- Al3B2As5 (Cm), neutral B vacancy (V(B)), 30-site supercell: DFT (PBEsol) calculated width of the largest electronic gap close to EF 0.253 eV, calculated E_gap (HOMO-LUMO) 0.000 eV
- Mg3Ga2O6 (R3m), neutral O vacancy (V(O)) (site 3 of 6), 33-site supercell: HSE06 hybrid DFT calculated width of the largest electronic gap close to EF 3.078 eV, calculated E_gap (HOMO-LUMO) 3.078 eV
- SrPdTe (P63/mmc), neutral Pd vacancy, 24-atom cell: HSE06 hybrid DFT calculated width of the largest electronic gap close to EF 0.753 eV, calculated E_gap (HOMO-LUMO) 0.753 eV
- CaTa2O6 (C2/m), neutral Ca vacancy (V(Ca)), 36-site supercell: GW (G0W0 from r²SCAN) (remark: doubtful) calculated width of the largest electronic gap close to EF 2.779 eV [observed: undoped CaTa2O6 (phase not stated): band gap 4.0 eV]
- FeB2O4 (C2/c): r²SCAN+rVV10 (remark: not the ground state) calculated width of the largest electronic gap close to EF 0.731 eV, calculated E_gap (HOMO-LUMO) 0.731 eV
- Sn4Ge3Si9 (Pm), Al-for-Sn substitution (Al(Sn)) (next to 2 Si and 2 Sn), site fraction 1/8: HSE06 hybrid DFT calculated width of the largest electronic gap close to EF 0.364 eV, calculated E_gap (HOMO-LUMO) 0.000 eV
- Hf4ZrS2Se8 (P3m1), Lu substituting for Hf (site 4 of 4), 1 in 12: HSE06+D3(BJ) (remark: doubtful: the k-mesh, or the interpolation on it, may be too coarse) calculated width of the largest electronic gap close to EF 0.578 eV
- beta-As2Te3 (R-3m): TASK calculated width of the largest electronic gap close to EF 0.382 eV, calculated E_gap (HOMO-LUMO) 0.382 eV [observed: As2Te3 (C2/m): band gap 1.0 eV (298 K)]